Simulation summary

The initial uptake of tetrakis(dimethylamido)hafnium with no inhibitor on bare WC(0001), ending in W versus amorphous HfO2 with 6.7 OH per nm² (at 10 Pa precursor) was studied in transition-state theory on optB88-vdW//r²SCAN+rVV10 (no better than guessing on published processes) (remark: r2SCAN+rVV10 missed its lab check on sticking probabilities; first steps on ideal surfaces, not a film's selectivity; one patch of a glass that a learned potential made; this approach missed its lab check on selectivity; uptake on WC(0001) may be too high), where its log₁₀(r(WC(0001))/r(HfO2)), T = 150 °C equals 0.0, its log₁₀(r(WC(0001))/r(HfO2)), T = 250 °C equals 0.0 and its log₁₀(r(WC(0001))/r(HfO2)), T = 350 °C equals 0.0.